Calculations on rhombohedral Ac₂CaBaTe₄ (R3̄m, rhombohedral) with r2SCAN+rVV10 yield an enthalpy of formation of -1.87 eV atom⁻¹.
With r2SCAN, we obtain for hexagonal Pt₂BaRa (P6̄m2, hexagonal) a ρ_calc of 9.94 g cm⁻³, an E_compound − E_competing phases of 0 meV per atom, an atomization energy per atom of 4.54 eV atom⁻¹ and a density of states at the Fermi level of 0.22 per eV per atom.
With r2SCAN, of the electrons alone, at long wavelengths, we obtain for LiAuF4 (I4/mcm) an optical birefringence of 0.083 and an optical index n of 1.665.
With r2SCAN, we obtain for tetragonal Nb₂O₅ (I4₁/amd, tetragonal) a calculated Kane energy at the minimum direct band gap of 0.00 eV.
Calculations on trigonal Mo₂AlKO₈ (P3̄m1, trigonal) with r2SCAN, of the electrons alone, at long wavelengths yield an optical index n of 1.719 and an optical birefringence of 0.038.
With a fit to the RPA's screening (on r2SCAN's bands), we obtain for bromargyrite (AgBr) a reciprocal screening length of 1.30 Å⁻¹.
With r2SCAN+rVV10, we obtain for MgBe2Cl6 (C2/m) an enthalpy of formation of -1.82 eV atom⁻¹.
With r2SCAN, we obtain for monoclinic LaNa₂I₅ (C2/m, monoclinic) an enthalpy of formation of -1.60 eV atom⁻¹.
With r2SCAN+rVV10, we obtain for monoclinic Ag₂TeBr₆ (C2/m, monoclinic) a calculated E_gap of 1.88 eV.
With PBEsol, we obtain for tetragonal InCuPt₂ (P4/mmm, tetragonal) an electrical resistivity due to phonon scattering at 300 K along the least resistive direction of 3.43 μΩ-cm, a resistivity anisotropy ρ_max/ρ_min of 1.27, a phonon-limited electrical resistivity at 77 K from the Ziman formula of 0.79 μΩ-cm, a temperature coefficient of the phonon-limited resistivity at 300 K of 0.35 % per K, an electron momentum relaxation time at 300 K (Drude model) of 31.3 fs and a DFT-PBEsol intraband plasma frequency of 6.26 eV.
Calculations on tetragonal HgBa₃Te₂F₄ (I4̄m2, tetragonal) with rev-vdW-DF2 yield a net magnetization of 0.00 μ_B/atom.
Calculations on CdI2-type ZrSe₂ with DD-RSH-CAM with spin-orbit coupling yield a calculated smallest vertical gap relative to the band gap Eg, both from DD-RSH-CAM of 0.78 eV.